Calculated properties

Compound  Space group  System  experimental value  Method  Result
BeO  P42/mnm  -1% biaxial strain in the (001) plane  unstrained BeO (wurtzite, P63mc): electronic permittivity 2.95  GGA-PBE  lowest optical phonon at the zone centre (negative if imaginary) 182.4 cm⁻¹; mean electronic relative permittivity 3.019
Ca3AsI3  Pm-3m  -  -  WC  hole mass (harmonic mean over directions) 0.314 m_e